DFT results

* atomic P adsorbed on Al/Ru-terminated RuAl(110): rev-vdW-DF2 shortest P-Ru distance (adsorbate P, surface Ru) 2.21 Å, shortest P-Al distance (adsorbate P, surface Al) 2.70 Å